Computed values

We ran GGA-PBEsol on La$_2$MgBe$_2$Si$_4$ (space group Cmmm) and found that its net moment is 0.00 μB/atom. When Pb2SnTeSe2 (space group P-3m1) is calculated with r2SCAN+rVV10, the net moment is 0.00 μB/atom. We ran r2SCAN+rVV10 on K$_2$Zn$_2$O$_3$ (space group P2$_1$/c) and found that its net moment is 0.00 μB/atom. When Sm$_3$TaO$_7$ (space group Amm2) is calculated with GGA-PBEsol (remark: 4f moments left out), the net moment is 0.00 μB/atom. When Sr$_2$CuZnSi$_2$ (space group P$\bar{6}$m2) is calculated with GGA-PBEsol, the net moment is 0.00 μB/atom. When MgTiRhIr (space group F$\bar{4}$3m) is calculated with GGA-PBEsol, the net moment is 0.00 μB/atom. When Tb3AuSnS7 (space group P63) is calculated with r²SCAN (remark: 4f moments left out), the net moment is 0.00 μB/atom. We ran r²SCAN on Pb(IO$_3$)F (space group Pm) and found that its net moment is 0.00 μB/atom. When genthelvite (Zn$_4$Be$_3$Si$_3$O$_{12}$S) is calculated with r²SCAN, the net moment is 0.00 μB/atom. We ran r2SCAN+rVV10 on Pb$_2$ThSi$_2$O$_8$ (space group C2/m) and found that its net moment is 0.00 μB/atom. We ran r²SCAN on Sc$_2$TiN$_3$ (space group Immm) and found that its net moment is 0.00 μB/atom. When K2Se3 (space group Immm) is calculated with r2SCAN+rVV10, the net moment is 0.00 μB/atom.